Simulation summary

When an In-on-Ge substitution (In(Ge)) in Zn2SnGeO6 (R3) (site fraction 1/4) is calculated with GGA-PBE, the lattice constant a is 5.255 Å, the lattice constant c is 13.99 Å, the mean distance from the doped site to its 6 nearest neighbours is 2.156 Å and the change in volume per atom is 2.900 %.